Calculated properties

(001)-oriented thortveitite-type In2Si2O7 surface, a half layer of In termination above 2 O, from the bulk band edges / r2SCAN meta-GGA / conduction band minimum below the vacuum level 4.51 eV
(110)-oriented fergusonite GdTaO4 surface [C2/c, No. 15], GdO termination above O, from the bulk band edges / r2SCAN meta-GGA / ionization potential (IP) 5.55 eV
GaAlO3 [R32], Mg on Ga's site / r²SCAN with HSE06 band edges (remark: further charges may be stable) / emission linewidth at 300 K for electron capture by the 0 charge state 0.78 eV
M-fergusonite LuNbO4, Nb_i center / r²SCAN with HSE06 band edges / number of unpaired electrons (q = +5) 0.00 / number of unpaired electrons (q = +4) 1 / number of unpaired electrons (q = +3) 0.00 / number of unpaired electrons (q = +2) 1 / number of unpaired electrons (q = +1) 0.00 / number of unpaired electrons (q = 0) 1